DFT results

- rhombohedral aluminum carbide, C$_{\mathrm{Al}}$, on the 6c site with fractional coordinates (0, 0, 0.13): DD-RSH-CAM ε(0/+1) − E$_{v}$ 2.04 eV, E$_{c}$ − ε(0/+1) 0.27 eV
- tetragonal Sn$_{8}$Ba$_{13}$Si$_{6}$As$_{22}$ [No. 121], In$_{\mathrm{Sn}}$: DD-RSH-CAM ε(0/+1) − E$_{v}$ 0.23 eV, E$_{c}$ − ε(0/+1) 0.94 eV, ε(-1/0) − E$_{v}$ 0.47 eV, E$_{c}$ − ε(-1/0) 0.70 eV
- monoclinic Al$_{2}$GaN$_{3}$ [No. 9], Al$_{\mathrm{i}}$: r2SCAN with HSE06 band edges ε(+1/+3) − E$_{v}$ 3.47 eV, E$_{c}$ − ε(+1/+3) 1.10 eV, ε(0/+1) − E$_{v}$ 4.16 eV, E$_{c}$ − ε(0/+1) 0.41 eV
- sulvanite Cu3NbTe4 [P-43m], Ti on Nb's site: r2SCAN+rVV10 with HSE06 band edges ε(-1/0) − E$_{v}$ 0.09 eV, E$_{c}$ − ε(-1/0) 1.43 eV
- trigonal Pt$_{2}$Ba$_{5}$O$_{9}$ [No. 150], Vac$_{\mathrm{Ba}}$, 1a (0, 0, 0): HSE (remark: further charges may be stable) ε(-2/-1) − E$_{v}$ 0.77 eV, E$_{c}$ − ε(-2/-1) 2.91 eV
- beta-vanadium pentoxide, Mo$_{\mathrm{V}}$, Wyckoff position 2e at (0.74, 0.25, 0.22): HSE (remark: further charges may be stable) ε(0/+1) − E$_{v}$ 2.42 eV, E$_{c}$ − ε(0/+1) 0.47 eV
- sphalerite zinc telluride, Vac$_{\mathrm{Zn}}$-Vac$_{\mathrm{Te}}$ complex: r²SCAN ε(-2/0) − E$_{v}$ 1.27 eV
- diamond cubic Si [Fd-3m], S on Si's site: r²SCAN ε(+1/+2) − E$_{v}$ 0.22 eV, ε(0/+1) − E$_{v}$ 0.58 eV [lab value: Si (Fd-3m): defect level below the conduction band = 613.6 meV (for S, double donor, substitutional, ionisation of S+), defect level below the conduction band = 0.61 eV (single crystal, for S, donor, singly ionized S center, infrared absorption)]
- monoclinic ZrAc$_{2}$Cs$_{2}$Se$_{6}$ [No. 12], Ac$_{\mathrm{Zr}}$: DD-RSH-CAM ε(-1/+1) − E$_{v}$ 0.49 eV, E$_{c}$ − ε(-1/+1) 2.88 eV
- bromellite (beryllium oxide), B$_{\mathrm{Be}}$-B$_{\mathrm{Be}}$ complex: HSE (remark: the host may rearrange around B_Be–B_Be(-4); B_Be–B_Be(-4) may not be converged; B_Be–B_Be(-6) has rearranged away from the named sites; some electrons of B_Be–B_Be(-6) may be the host's own; B_Be–B_Be(-6) may not be converged) ε(-6/-4) − E$_{v}$ 8.98 eV, E$_{c}$ − ε(-6/-4) 0.60 eV
- InGaZnO4 [P2/m], Al on Zn's site next to a vacancy of Ga, an ordered alloy: r²SCAN (remark: the host may rearrange around Al_Zn–v_Ga(+1); Al_Zn–v_Ga(-2) can rearrange into a lower defect; Al_Zn–v_Ga can rearrange into a lower defect) ε(-2/+1) − E$_{v}$ 0.43 eV
- monoclinic CdSiAsP [No. 9], C$_{\mathrm{As}}$: DD-RSH-CAM ε(-1/0) − E$_{v}$ 0.02 eV, E$_{c}$ − ε(-1/0) 1.81 eV
- tetragonal AlZn$_{2}$AgS$_{4}$ [No. 121], Mg$_{\mathrm{Al}}$: HSE (remark: further charges may be stable) ε(-1/+1) − E$_{v}$ 0.40 eV, E$_{c}$ − ε(-1/+1) 2.69 eV
- AgCuZnSnTe4 [I-4], Sn vacancy: r2SCAN+rVV10 with HSE06 band edges ε(+1/+2) − E$_{v}$ 0.08 eV, E$_{c}$ − ε(+1/+2) 0.36 eV
- tetragonal La$_{10}$Se$_{19}$ [No. 86], F$_{\mathrm{Se}}$, 2a (0.25, 0.25, 0.25): DD-RSH-CAM (remark: further charges may be stable) ε(0/+1) − E$_{v}$ 1.00 eV, E$_{c}$ − ε(0/+1) 0.01 eV
- Ca3Ga2P4 [C2/c], Li on Ca's site, site 8f at 0.12 0.37 0.98: HSE ε(-1/0) − E$_{v}$ 0.01 eV, E$_{c}$ − ε(-1/0) 1.67 eV
- monoclinic HfZrO$_{4}$ (HZO) [No. 7], H$_{\mathrm{i}}$, atomically ordered alloy: r²SCAN ε(-1/+1) − E$_{v}$ 3.20 eV
- orthorhombic CaSe$_{2}$O$_{5}$ (calcium diselenite) [No. 61], S$_{\mathrm{O}}$, on the 8c site with fractional coordinates (0.24, 0.13, 0.77): HSE ε(0/+2) − E$_{v}$ 0.90 eV, E$_{c}$ − ε(0/+2) 4.00 eV
- orthorhombic CaGa$_{2}$Se$_{4}$ (calcium selenogallate) [No. 70], Ga$_{\mathrm{Se}}$, 32h site at (0.0, 0.09, 0.25): HSE (remark: further charges may be stable) ε(-2/-1) − E$_{v}$ 2.36 eV, E$_{c}$ − ε(-2/-1) 0.67 eV
- sapphire (alumina), Mg$_{\mathrm{Al}}$-Ga$_{\mathrm{Al}}$ complex: PBE0 (remark: some electrons of Ga_Al–Mg_Al(-3) may be the host's own) ε(-3/-1) − E$_{v}$ 8.25 eV
- m-zirconia, Hf$_{\mathrm{Zr}}$-C$_{\mathrm{O}}$ complex: r²SCAN (remark: C_O–Hf_Zr(+6) may not be converged) ε(+4/+6) − E$_{v}$ 1.63 eV
- B1 cadmium sulfide, F$_{\mathrm{S}}$: DD-RSH-CAM ε(0/+1) − E$_{v}$ 1.57 eV, E$_{c}$ − ε(0/+1) 0.00 eV [lab value: CdS (P63mc): defect level below the conduction band = 35.1 meV (for F, donor), defect level below the conduction band = 35 meV (for F, donor, anion site)]
- tetragonal Al$_{7}$Sr$_{6}$O$_{16}$F [No. 122], Fe$_{\mathrm{Al}}$, Wyckoff position 16e at (0.02, 0.73, 0.39): HSE ε(0/+1) − E$_{v}$ 0.82 eV, E$_{c}$ − ε(0/+1) 4.44 eV, ε(-1/0) − E$_{v}$ 4.40 eV, E$_{c}$ − ε(-1/0) 0.86 eV
- triclinic Ge$_{7}$Si$_{25}$ [No. 1], In$_{\mathrm{Ge}}$, 1a (1.0, 0.99, 0.25): r2SCAN with HSE06 band edges ε(-1/0) − E$_{v}$ 0.03 eV, E$_{c}$ − ε(-1/0) 1.03 eV
- 4H-silicon carbide [No. 186], Pb$_{\mathrm{C}}$, Wyckoff position 2b at (1/3, 2/3, 0.44): HSE ε(+2/+3) − E$_{v}$ 0.27 eV, E$_{c}$ − ε(+2/+3) 2.88 eV, ε(+1/+2) − E$_{v}$ 0.61 eV, E$_{c}$ − ε(+1/+2) 2.53 eV, ε(0/+1) − E$_{v}$ 1.09 eV, E$_{c}$ − ε(0/+1) 2.06 eV
- barium tetragermanate-type BaSi$_{4}$O$_{9}$ [No. 150], Ba$_{\mathrm{i}}$: HSE (remark: further charges may be stable) ε(+1/+2) − E$_{v}$ 4.73 eV, E$_{c}$ − ε(+1/+2) 1.72 eV, ε(0/+1) − E$_{v}$ 6.12 eV, E$_{c}$ − ε(0/+1) 0.33 eV
- trigonal GaInBaF$_{6}$ [No. 156], F$_{\mathrm{i}}$: HSE ε(-1/+1) − E$_{v}$ 2.09 eV, E$_{c}$ − ε(-1/+1) 2.72 eV
- pyrochlore lutetium stannate, Sn$_{\mathrm{i}}$: r2SCAN with HSE06 band edges (remark: further charges may be stable) ε(+2/+4) − E$_{v}$ 2.45 eV, E$_{c}$ − ε(+2/+4) 1.97 eV, ε(+1/+2) − E$_{v}$ 3.75 eV, E$_{c}$ − ε(+1/+2) 0.67 eV, ε(0/+1) − E$_{v}$ 4.20 eV, E$_{c}$ − ε(0/+1) 0.21 eV
- Ag2Al2SeS3 [C2], Ag vacancy: r2SCAN with HSE06 band edges (remark: further charges may be stable) ε(-1/0) − E$_{v}$ 0.47 eV, E$_{c}$ − ε(-1/0) 2.44 eV
- monoclinic LaSe$_{2}$ (lanthanum diselenide) [No. 14], Br$_{\mathrm{Se}}$, Wyckoff position 4e at (0.13, 0.74, 0.13): r2SCAN+rVV10 with HSE06 band edges (remark: further charges may be stable) ε(0/+1) − E$_{v}$ 0.67 eV, E$_{c}$ − ε(0/+1) 0.01 eV
- monoclinic Cd$_{2}$SO$_{6}$H$_{2}$ [No. 15], Li$_{\mathrm{i}}$: HSE (remark: further charges may be stable) ε(0/+1) − E$_{v}$ 4.47 eV, E$_{c}$ − ε(0/+1) 0.10 eV
- tetragonal BaTe$_{2}$ (barium ditelluride) [No. 140], Vac$_{\mathrm{Te}}$: r2SCAN+rVV10 with HSE06 band edges ε(-1/0) − E$_{v}$ 1.08 eV, E$_{c}$ − ε(-1/0) 0.04 eV